ScCu4Sn in F-43m by DFT-r2SCAN => near-Fermi-level density of states (DOS, window half-width ≈ 0.2 eV) 0.658 states/eV per atom